reaction Ru(cymene)(chd)* → Ru(cyclo[C(C(CH3)2)CHCHC(CH3)CHCH])(chd)* + H* on Ru(0001) precovered with 3.8 NH per nm², 1.59 nm² cell, chd: 1,3-cyclohexadiene, cymene: p-cymene
functional: harmonic transition-state theory on rev-vdW-DF2
remark: this method missed its lab check on clean surfaces' barriers; the barrier may be too high, as the path starts above the reactants' lowest state; may be too fast, as any rise to the separated fragments isn't counted
log10 of the forward rate constant in s⁻¹ (200 °C): 9.4
log10 of the forward rate constant in s⁻¹ (300 °C): 10.0
log10 of the forward rate constant in s⁻¹ (400 °C): 10.5

CH₃O* → CH₃* + O* on Mo(321)
functional: harmonic transition-state theory on optB88-vdW//rev-vdW-DF2
remark: the same calculation in rev-vdW-DF2 missed its lab check on barriers
log10 of the forward rate constant in s⁻¹ (200 °C): 0.2
log10 of the forward rate constant in s⁻¹ (300 °C): 2.4
log10 of the forward rate constant in s⁻¹ (400 °C): 4.1
log10 of the backward rate constant in s⁻¹ (300 °C, per site at unit coverages): -9.7

CH₃NH₂* dissociation into CH₃* and NH₂* on Cu(111)
functional: harmonic transition-state theory on RPBE//rev-vdW-DF2
log10 of the forward rate constant in s⁻¹ (200 °C): -10.8
log10 of the forward rate constant in s⁻¹ (300 °C): -6.5
log10 of the forward rate constant in s⁻¹ (400 °C): -3.5
log10 of the backward rate constant in s⁻¹ (300 °C, per site at unit coverages): 0.8
log10 of the reaction probability per collision from the gas (300 °C): -21.7

the reaction BO* → B* + O* on Rh(211)
functional: harmonic transition-state theory on rev-vdW-DF2
remark: this method missed its lab check on barriers
log10 of the forward rate constant in s⁻¹ (200 °C): -6.1
log10 of the forward rate constant in s⁻¹ (300 °C): -2.8
log10 of the forward rate constant in s⁻¹ (400 °C): -0.6
log10 of the backward rate constant in s⁻¹ (300 °C, per site at unit coverages): 4.7

the reaction Ir(CH2CHCH2)(CO)3* + H* → Ir(CO)3* + CH3CHCH2* on Ir(111)
functional: harmonic transition-state theory on optB88-vdW//rev-vdW-DF2
remark: the same calculation in rev-vdW-DF2 missed its lab check on barriers; a bond is so stretched that an adsorbate may be little more than its pieces; a ligand is bound by another atom than usual; the saddle is only one stage's, and another may be higher; a lower path, on which other bonds change too, may exist; the barrier may be far too high, as the path may not begin at the reactant's lowest pose; DFT didn't follow the whole path
log10 of the forward rate constant in s⁻¹ (200 °C, per site at unit coverages): -3.4
log10 of the forward rate constant in s⁻¹ (300 °C, per site at unit coverages): -0.1
log10 of the forward rate constant in s⁻¹ (400 °C, per site at unit coverages): 2.1

CH₃CCH₂(a) → CH₃CCH(a) + H(a) on the Si-terminated (111) face of TiSi₂, Strukturbericht C54
functional: harmonic transition-state theory on r2SCAN+rVV10//rev-vdW-DF2
remark: the same calculation in rev-vdW-DF2 missed its lab check on barriers
log10 of the forward rate constant in s⁻¹ (200 °C): 7.1
log10 of the forward rate constant in s⁻¹ (300 °C): 8.1
log10 of the forward rate constant in s⁻¹ (400 °C): 8.9
log10 of the backward rate constant in s⁻¹ (300 °C, per site at unit coverages): 6.8